CdPo [F-43m], (110) surface, 11.8 Å film
functional: PET-MAD-S 1.6 (machine-learned potential)
surface energy: 0.3 J/m²

As2FeZr [P4/nmm, no. 129], neutral As_Fe defect, 32-atom cell, from the pure elements
functional: DFT-r2SCAN
formation energy: 2.8 eV